Calculated properties

| crystal | space group | system | method | result |
|---|---|---|---|---|
| NiCu2Al3 | - | (10-10) film, about 7 Å thick ({211} on the underlying cubic axes), with Co for the outermost Al | DFT-PBEsol | electronic density of states near the Fermi level (within about 0.2 eV) 0.826 states/eV per atom; spin polarisation of the electronic states near the Fermi level -35.31 %; largest atomic spin magnetic moment 0.999 μB |
| GeBi$_{2}$Te$_{4}$ | R$\bar{3}$m | neutral antisite germanium on the tellurium sublattice (3-fold site), 28-atom simulation cell, with respect to the elemental phases | rev-vdW-DF2 | defect formation energy 1.54 eV |